When the MgS0.4375Se0.3125Te0.25/Mg0.6875Zn0.3125Se heterojunction, (001) orientation, at the in-plane lattice constant of InP is calculated with HSE06 with spin–orbit coupling, the CBO (Mg0.6875Zn0.3125Se relative to MgS0.4375Se0.3125Te0.25) is -0.278 eV, the VBO (MgS0.4375Se0.3125Te0.25 relative to Mg0.6875Zn0.3125Se) is 0.267 eV, the theoretical bandgap of MgS0.4375Se0.3125Te0.25 is 3.005 eV and the theoretical bandgap of Mg0.6875Zn0.3125Se is 2.995 eV. We ran HSE06 with spin–orbit coupling on InAs/InP0.8125Sb0.1875 on InAs(001) and found that its CBO (InP0.8125Sb0.1875 relative to InAs) is 0.390 eV, its VBO (InAs relative to InP0.8125Sb0.1875) is 0.006 eV, its theoretical bandgap of InAs is 0.300 eV and its theoretical bandgap of InP0.8125Sb0.1875 is 0.696 eV. When the AgNb0.75Ta0.25O3/YScO3 heterojunction, (001) orientation, at the in-plane lattice constant of SrTiO3 is calculated with a dielectric-dependent hybrid with spin–orbit coupling (remark: this method failed a lab check: barrier for electrons), the CBO (YScO3 relative to AgNb0.75Ta0.25O3) is 3.523 eV. We ran HSE06 with spin–orbit coupling on In0.75Al0.25Sb/AlSb on In0.375Al0.625Sb(001) and found that its CBO (AlSb relative to In0.75Al0.25Sb) is 0.363 eV, its VBO (In0.75Al0.25Sb relative to AlSb) is 0.343 eV, its theoretical bandgap of In0.75Al0.25Sb is 0.573 eV and its theoretical bandgap of AlSb is 1.280 eV. We ran HSE06 with spin–orbit coupling on the Ge0.46875Si0.53125/Ge heterojunction, (001) orientation, at the in-plane lattice constant of Si0.5Ge0.5 and found that its CBO (Ge relative to Ge0.46875Si0.53125) is 0.270 eV, its VBO (Ge0.46875Si0.53125 relative to Ge) is -0.545 eV, its theoretical bandgap of Ge0.46875Si0.53125 is 0.955 eV and its theoretical bandgap of Ge is 0.681 eV. We ran HSE06 with spin–orbit coupling on In0.5625Al0.4375P/In0.4375Al0.1875Ga0.375P on GaAs(001) and found that its CBO (In0.4375Al0.1875Ga0.375P relative to In0.5625Al0.4375P) is 0.074 eV, its VBO (In0.5625Al0.4375P relative to In0.4375Al0.1875Ga0.375P) is -0.100 eV, its theoretical bandgap of In0.5625Al0.4375P is 2.203 eV and its theoretical bandgap of In0.4375Al0.1875Ga0.375P is 2.177 eV. We ran a dielectric-dependent hybrid with spin–orbit coupling on SrHfO3/K0.5Ag0.5NbO3 on SrSnO3(001) (remark: this method failed a lab check: barrier for electrons) and found that its CBO (K0.5Ag0.5NbO3 relative to SrHfO3) is -2.871 eV. When the InP0.9375As0.0625/GaSb0.625P0.375 heterojunction, (001) orientation, at the in-plane lattice constant of InP is calculated with HSE06 with spin–orbit coupling, the CBO (GaSb0.625P0.375 relative to InP0.9375As0.0625) is 0.434 eV, the VBO (InP0.9375As0.0625 relative to GaSb0.625P0.375) is -0.764 eV, the theoretical bandgap of InP0.9375As0.0625 is 1.309 eV and the theoretical bandgap of GaSb0.625P0.375 is 0.979 eV. When the Ge/AlP0.25As0.75 heterojunction, (110) orientation, at the in-plane lattice constant of GaAs is calculated with HSE06 with spin–orbit coupling (remark: this method failed a lab check: barrier for electrons), the CBO (AlP0.25As0.75 relative to Ge) is -0.071 eV. When the ZnTe0.0625Se0.9375/ZnSe0.8125S0.1875 heterojunction, (110) orientation, at the in-plane lattice constant of ZnTe0.0625Se0.9375 is calculated with HSE06 with spin–orbit coupling, the CBO (ZnSe0.8125S0.1875 relative to ZnTe0.0625Se0.9375) is -0.062 eV, the VBO (ZnTe0.0625Se0.9375 relative to ZnSe0.8125S0.1875) is 0.193 eV, the theoretical bandgap of ZnTe0.0625Se0.9375 is 2.178 eV and the theoretical bandgap of ZnSe0.8125S0.1875 is 2.309 eV. We ran HSE06 with spin–orbit coupling on the Ga0.4375Al0.5625As/Ga0.75Al0.25As heterojunction, (001) orientation, at the in-plane lattice constant of GaAs and found that its CBO (Ga0.75Al0.25As relative to Ga0.4375Al0.5625As) is -0.150 eV, its VBO (Ga0.4375Al0.5625As relative to Ga0.75Al0.25As) is -0.183 eV, its theoretical bandgap of Ga0.4375Al0.5625As is 1.956 eV and its theoretical bandgap of Ga0.75Al0.25As is 1.623 eV. When the ZnSe0.6875S0.3125/GaP0.3125As0.6875 heterojunction, (110) orientation, at the in-plane lattice constant of GaAs is calculated with HSE06 with spin–orbit coupling (remark: this method failed a lab check: barrier for electrons), the CBO (GaP0.3125As0.6875 relative to ZnSe0.6875S0.3125) is 0.083 eV. We ran a dielectric-dependent hybrid with spin–orbit coupling on Sr0.5Pb0.5Zr0.75Sn0.25O3/KNbO3 on KNbO3(001) (remark: this method failed a lab check: barrier for electrons) and found that its CBO (KNbO3 relative to Sr0.5Pb0.5Zr0.75Sn0.25O3) is -1.890 eV. When the In0.9375Ga0.0625As0.9375Sb0.0625/Ga0.5625Al0.4375Sb heterojunction, (001) orientation, at the in-plane lattice constant of Ga0.5625Al0.4375Sb is calculated with HSE06 with spin–orbit coupling, the CBO (Ga0.5625Al0.4375Sb relative to In0.9375Ga0.0625As0.9375Sb0.0625) is 1.271 eV, the VBO (In0.9375Ga0.0625As0.9375Sb0.0625 relative to Ga0.5625Al0.4375Sb) is -0.285 eV, the theoretical bandgap of In0.9375Ga0.0625As0.9375Sb0.0625 is 0.139 eV and the theoretical bandgap of Ga0.5625Al0.4375Sb is 1.125 eV. We ran a dielectric-dependent hybrid with spin–orbit coupling on the β-Al0.5In0.25Ga1.25O3/β-Al1.25In0.5Ga0.25O3 heterojunction, (−201) orientation, at the in-plane lattice constant of β-Al1.25In0.5Ga0.25O3 and found that its CBO (β-Al1.25In0.5Ga0.25O3 relative to β-Al0.5In0.25Ga1.25O3) is 0.400 eV, its theoretical bandgap of β-Al0.5In0.25Ga1.25O3 is 5.117 eV and its theoretical bandgap of β-Al1.25In0.5Ga0.25O3 is 5.589 eV. We ran HSE06 with spin–orbit coupling on GaAs0.25Sb0.75/In0.0625Ga0.9375Sb on InAs(001) and found that its CBO (In0.0625Ga0.9375Sb relative to GaAs0.25Sb0.75) is 0.233 eV, its VBO (GaAs0.25Sb0.75 relative to In0.0625Ga0.9375Sb) is -0.094 eV, its theoretical bandgap of GaAs0.25Sb0.75 is 0.377 eV and its theoretical bandgap of In0.0625Ga0.9375Sb is 0.516 eV.